DFT results

Formula; Space group; Method; Shear modulus [GPa]; Young modulus [GPa]
thortveitite-type Ca2As2O7; C2/m; r²SCAN; 39; 102
Hf3NiSi3; C2/m; r²SCAN; 100; 252
Sr3PtSn3; Imm2; r²SCAN; 16; 43
monoclinic Zr2TaC2; C2/c; r²SCAN; 130; 318
Ti2NbGa; Cmcm; r²SCAN; 64; 166
tetragonal ZrTa2N; P4/nmm; r²SCAN; 82; 219
orthorhombic La3Ga2Al9; Immm; r²SCAN; 48; 118
PrNi2Ge2; I4/mmm; r²SCAN; 53; 139